Calculated properties

compound & space group & system & theory & remark & result \\
\hline
the gas-phase ion-pair formation e⁻ + ZnMe(OEt) → Zn(OEt)⁻ + CH3⁺ + e⁻ & - & - & PBE0-D3(BJ)//ωB97X-D3(BJ) & not checked against measurements & thermochemical threshold energy at 0 K 11.49 eV \\
the reaction cyclo[C(C(C)(CH3))CHCC(CH2)CHCH]* + O* → cyclo[C(C(C)(CH3))CCC(CH2)CHCH]* + OH* on Ru(0001) & - & - & rev-vdW-DF2 & not checked against measurements & reaction energy (each species adsorbed separately) 1.03 eV \\
amorphous multicomponent oxide with In, Ga and Zn cations in a mole ratio of 4:1:1 & - & O atom (bonded to 2 In, 1 Ga and 1 Zn at 1.89 to 2.40 Å), defect-free quenched configuration #3 & LAK on r2SCAN geometries & such values missed their lab check; a learned potential made the glass & quadrupole coupling C_Q of ¹⁷O 1.88 MHz \\
S* on clean Co(0001) & - & surface concentration 1.19E14 cm-2 & RPBE & - & shortest bond from adsorbate S to surface Co 2.21 Å \\
aqueous cleavage of the Si-O bond of SiF3-OSO2OH (a cluster model of SiO2 in sulfuric acid) by H3PO4 & - & explicit solvation by 3 further H2O, 1 mol dm⁻³ etchant, associative mechanism as an alternative to the lowest route found & ωB97M-V/C-PCM//B3LYP-D4 & this method missed its lab check & Gibbs energy barrier at 25 °C (largest rise from the reactants or any minimum reached first) 46.2 kJ/mol \\
MoO$_2$I on Si-terminated Mo$_5$Si$_3$(110) & - & - & rev-vdW-DF2 & - & shortest bond from adsorbate Mo to surface Si 2.40 Å; shortest bond from adsorbate Mo to surface Mo 2.72 Å; shortest bond from adsorbate I to surface Mo 2.82 Å; shortest bond from adsorbate O to surface Mo 2.02 Å; shortest bond from adsorbate O to surface Si 1.67 Å; Mo-I bond length within the adsorbate 2.96 Å \\
an isolated pair of neutral Tc and In atoms & - & lowest electronic state found, spin-unrestricted & scalar-relativistic LDA & unlike r2SCAN's & net number of unpaired spins (1.5 Å apart) 0.00 \\
gas-phase dissociation InMe(dmp)⁻ → In(dmp) + CH3⁻ & - & dmp: 3-dimethylaminopropyl & ωB97M-V//ωB97X-D3(BJ) & not checked against measurements & dissociation energy at 0 K 2.10 eV \\
Ge-doped polar orthorhombic Hf$_{0.5}$Zr$_{0.5}$O$_2$ (Pca2₁) with Ge on 6.25% of cation sites & - & (111) layer under equibiaxial strain of -2%, one Hf$_{15}$Zr$_{15}$Ge$_2$O$_{64}$ special quasi-random cell, domain-wall-free switching with interchange of spacer and polar sublayers & r2SCAN+rVV10 & - & mean travel of the anions relative to the cations 0.503 Å; effective charge of an anion over its travel -1.94 e \\
the gas-phase reaction BCl2(OtBu) → BCl2(OH) + Me2C=CH2 & - & - & ωB97M-V//PBE0-D3(BJ) & not checked against measurements & reaction enthalpy at 298 K 61.4 kJ/mol; Gibbs energy of reaction at 298 K and 1 bar 7 kJ/mol; Gibbs energy of reaction at 500 K and 1 bar -31 kJ/mol; Gibbs energy of reaction at 700 K and 1 bar -69 kJ/mol \\
V_O+2H complex in a-In$_2$O$_3$ & - & - & DFT-r2SCAN & a learned potential made the glass; not checked against measurements; the RPA puts such levels lower in energy & standard deviation over sites of the transition level (+2/0) 0.25 eV; standard deviation over sites of the transition level (+2/0, after any downhill hop at each charge) 0.21 eV \\
Al(NMe2)3 adsorbed on α-cristobalite SiO2(101) with 4.9 single silanols per nm² & - & coverage 0.61 per nm², intact & r2SCAN+rVV10 & at best metastable, as a reacted form is lower in r2SCAN+rVV10 & net Bader charge on the adsorbate 0.21 e; vacuum level shift on adsorption -0.41 eV \\
reaction Ti(N(CH3)2)Cl* → TiCl* + N(CH3)2* on Al-terminated γ-TiAl(110) & - & - & rev-vdW-DF2 & this method puts whole depositions too far uphill & reaction energy (each species adsorbed separately) 0.67 eV \\
fcc Cu(111) with a thin melt-quenched Cu$_2$O overlayer & - & film areal density 41×10¹⁴ cm⁻², averaged over 2 structural models, A = 89 Å² & PBEsol + Boltzmann transport & the same calculation in r2SCAN missed its lab check; a learned potential made the layer & diffuseness 1 - p of electron scattering (share of drift momentum lost, 0 if specular) 0.638; added resistivity times thickness per surface of a thick film 7.38 μΩ cm nm \\
bare TiN(100) surface & - & O atom (bonded to H and O, and to Ti of the surface) of intact adsorbed H2O2, areal coverage of 0.86 per square nanometer & PBEsol ΔSCF on r2SCAN+rVV10 geometries & not checked against measurements; at best metastable, as a reacted form is lower & core-level O 1s binding-energy shift (relative to O bonded to H and O in gaseous H2O2, after adding the adsorbate-free surface's work function) -4.58 eV \\
surface-bound CNH on (10$\bar{1}$1)-oriented hexagonal MoSi$_2$ with silicon termination & - & - & RPBE//rev-vdW-DF2 & the same calculation in rev-vdW-DF2 missed its lab check & formation energy (against CH4(g), NH3(g) and H2(g)) 2.37 eV \\
Pca2₁ HfO$_2$ with 12.5% Gd on cation sites, compensated by vacancies on 3.12% of O sites & - & (111) film, +2% biaxial strain, one Hf$_{28}$Gd$_4$O$_{62}$ SQS & r2SCAN+rVV10 & - & density 9.890 g/cm³; effective polar phonon frequency 254 cm-1 \\
gas-phase oxidative-addition pathway from Mo(CO)5 + SiH2Cl2 to MoH(SiHCl2)(CO)5 & - & - & transition-state theory with Eckart tunneling on r2SCAN-D4//ωB97X-D3(BJ) (ωB97X-V for some structures) & the same calculation in ωB97M-V missed its lab check on rates; in ωB97M-V at 300 °C it's limited by collisions, so only an upper bound; overstated, as the saddle lies below the reactants; may be far slower at low pressure; another path may be far faster & log10 of the rate constant in cm³ molecule⁻¹ s⁻¹ (100 °C, high-pressure limit) -9.6; log10 of the rate constant in cm³ molecule⁻¹ s⁻¹ (200 °C, high-pressure limit) -9.6; log10 of the rate constant in cm³ molecule⁻¹ s⁻¹ (300 °C, high-pressure limit) -9.8; log10 of the rate constant in cm³ molecule⁻¹ s⁻¹ (400 °C, high-pressure limit) -10.3 \\
AlN & P6$_3$mc, No. 186 & periodically ordered alloy containing 1 S_N per 8 N lattice sites, wurtzite phase, neutral Al$_8$N$_7$S cell with P3m1 symmetry, under uniaxial tensile stress in the [0001] direction & DFT-PBEsol & - & true tensile stress (at 12.8% tensile strain) 29.6 GPa; true tensile stress (at 13.1% tensile strain) 29.6 GPa; true tensile stress (at 13.4% tensile strain) 28.7 GPa; true tensile stress (at 15% tensile strain) 21.1 GPa \\
bare ZrN(100) & - & - & r2SCAN+rVV10 & the program warned about an electronic state & d-band centre of top-layer Zr relative to the Fermi level 1.39 eV \\
amorphous multicomponent oxide with In, Ga and Zn cations in a mole ratio of 3:2:1 & - & O atom (bonded to 2 In and 1 Zn; 2.62 Å from the defect) at interstitial H (charge -1; as H on metal; nearest metals In at 1.9 Å, In at 1.9 Å, Zn at 2.7 Å, In at 3.2 Å and In at 3.3 Å) & HSE06 on r2SCAN geometries & such values missed their lab check; a learned potential made the glass; usually not the lowest form at this charge & quadrupole coupling C_Q of ¹⁷O 3.49 MHz \\
aqueous cleavage of the Si-C bond of Si(OH)3-CH2Cl (a cluster model of a low-k film, as made or after a plasma) by acid hydrolysis with H3O⁺ & - & explicit solvation by 3 further H2O, 1 mol dm⁻³ etchant, associative mechanism as an alternative to the lowest route found & DLPNO-CCSD(T)/CBS//B3LYP-D4 plus ωB97M-V/SMD solvation & this method missed its lab check; probably too high, as the hydronium must stay beside the bond & Gibbs energy barrier at 25 °C (largest rise from the reactants or any minimum reached first) 211.6 kJ/mol \\
pair of neutral Cr and Fe atoms in vacuum & - & lowest state found, referenced to the free atoms & scalar-relativistic Hartree-Fock & not checked against measurements & interaction energy (1.8 Å apart) 4.443 eV; interaction energy (2 Å apart) 2.562 eV \\
Ru adatom on Mo(100) & - & - & DFT-PBEsol & a lower site may have been missed & energy change on exchange with a surface atom -0.228 eV \\